First-principles data

## AlNbAs2Br2, sheet, -1.6% biaxial strain in its plane
DFT (PBE) results
remark: doubtful
E_vac − E_CBM: 4.88 eV